rhombohedral Ti8C5 (space group #166) was studied in DFT (PBEsol), where its near-Fermi-level density of states (DOS, window half-width ≈ 0.4 eV) equals 0.492 states/eV per atom.
A neutral Nb vacancy (site 1 of 2) in orthorhombic ordered Ta0.25Nb0.75N (space group #44) (32-atom simulation cell) was studied in DFT (r2SCAN), where its near-Fermi-level density of states (DOS, window half-width ≈ 0.4 eV) equals 0.254 states/eV per atom.
Within PBE+D3, Cd substituting for Na in NaLi7O4 (space group P-43m) (1 in 4) is found to have a calculated widest DOS gap near the Fermi level EF of 2.925 eV and a calculated occupied-unoccupied gap of 0.097 eV.
Within hybrid DFT (HSE06), ScGe2SbS5 (space group P3m1) is found to have a calculated minimum direct band gap of 1.095 eV.
Within DFT (r2SCAN), a neutral Sn vacancy in MgSnN2 (space group P-6m2) (32-atom cell, from the pure elements) (remark: doubtful: it includes the strain energy of another functional's geometry) is found to have a formation energy E_f of 7.55 eV.
A Sb-for-Si substitution in chalcopyrite zinc silicon diarsenide (1 out of 8) was studied in PET-OMAD-S (machine-learned potential), where its substitution energy equals 1.05 eV.
Within DFT (PBE), corundum-type V2O3 (space group R-3c) is found to have a ΔEf of -2.29 eV/atom. In experiments on V2O3 (R-3c), the formation enthalpy is -296 kcal/mol (298 K).
a (001)-oriented rocksalt zirconium(III) nitride surface (space group #225) (film 11.4 angstroms in thickness) was studied in rVV10, where its work function equals 2.57 eV. As measured, ZrN (Fm-3m) has a work function of 3.9 eV.
A neutral Ga antisite on the Te site (site 2 of 2) in trigonal In5GaTe2Se4 (space group #156) (36-atom simulation cell) was studied in PBE+D3(BJ), where its calculated occupied-unoccupied gap equals 0.000 eV.
Within DFT (r2SCAN), a (0001)-oriented trigonal Cu2HfP2 surface (space group #164) (film 6.1 angstroms in thickness) (remark: doubtful: it includes the strain energy of another functional's geometry) is found to have a surface energy σ of 0.72 J m⁻².
A neutral Mn antisite on the Cr site in tetragonal MnCr2O4 (manganese(II) chromite) (space group #109) (28-atom simulation cell) was studied in DFT (PBEsol), where its total magnetization of the cell equals 1 μ_B and its maximum local spin moment equals 4.195 μ_B.
Within DFT (LDA), rhombohedral perovskite cesium trichlorogermanate (remark: doubtful) is found to have a ΔEf of -1.67 eV/atom.